Simulation summary

At the GW (G0W0@HSE06) level, orthorhombic Rb2AuAs in Cmcm shows a computed electronic band gap of 1.97 eV.
At the DFT (LDA) level, hexagonal Sr3PdAl3Ge2 in P-62m (in the unit cell of Ca3PdAl3Ge2) shows a computed electronic band gap of 0.00 eV.
According to vdW-DF3-opt2, monoclinic ZnMoO4 in P2/c has a computed electronic band gap of 2.13 eV. Measurements on ZnMoO4 (P2/c) find a band gap of 3.22 eV (wolframite).
At the HSE12s+SOC level, tetragonal BaYSb in P4/nmm (in the unit cell of BaCaSb) shows a computed electronic band gap of 0.00 eV.
At the HSE12 level, Ge7C in Amm2 (+0.8% biaxial strain in the (001) plane) shows a computed electronic band gap of 0.00 eV.
At the vdW-DF-C09 level, hexagonal FeNiP in P-62m shows a computed electronic band gap of 0.00 eV.
According to DFT-HSE06, CuMoO4-III in P-1 (remark: not the ground state) has a computed electronic band gap of 2.72 eV.
According to DFT-HSE06, hexagonal Ni4ZnAs3 in P-6m2 has a computed electronic band gap of 0.00 eV.
According to DFT-HSE06, LaAl2Si2 in P-3m1 (+2% biaxial strain in the (0001) plane) has a computed electronic band gap of 0.00 eV.
At the DFT-PBEsol level, tetragonal GaWO4F in P4/nmm shows a computed electronic band gap of 3.41 eV.
According to DFT-HSE06, rhombohedral Sc2MgO4 in R3m has a computed electronic band gap of 4.59 eV.
According to HSEsol, hexagonal YAuGa in P63/mmc has a computed electronic band gap of 0.00 eV.
At the DFT-HSE06 level, rhombohedral Pb4CdSTe4 in R-3m (pressurized to 8 GPa) shows a computed electronic band gap of 0.49 eV.
According to DFT-PBEsol, tetragonal PbSnS2 in P4/nmm has a computed electronic band gap of 0.00 eV. Experimentally, PbSnS2 (Pnma) has an optical gap of 1.05 eV.
At the DD-RSH-CAM level, orthorhombic PF3 in Ama2 (pressurized to 1 GPa) shows a computed electronic band gap of 10.73 eV.
According to DFT-HSE06, tetragonal AgCuHgGeSe4 in I-4 ((100) in-plane biaxial strain of +1%) has a computed electronic band gap of 0.38 eV.
According to DFT-HSE06, trigonal Hf2Nb2VN5 in P3m1 has a computed electronic band gap of 0.00 eV.
According to DFT (LDA), Al2B3N5 in I-4m2 (at 8 GPa) has a computed electronic band gap of 2.37 eV.
According to HISS+SOC, rhombohedral Sr2AuAl in R3m has a computed electronic band gap of 0.00 eV.
According to DFT-HSE06, orthorhombic TaNbCo4B4 in Cmmm has a computed electronic band gap of 0.00 eV.
According to DFT-HSE06, Mg2Y3Li in P4/mmm has a computed electronic band gap of 0.00 eV.
According to DFT-HSE06, Zr2TiGa in P4/mmm (on the lattice of Zr2TiSn) has a computed electronic band gap of 0.00 eV.
According to DFT (LDA), orthorhombic Ta2NiIrPt2Zn2 in C222 ((001) in-plane biaxial strain of +1.6%) has a computed electronic band gap of 0.00 eV.
According to WC, monoclinic Ta2CrMn2Co in C2/m has a computed electronic band gap of 0.00 eV.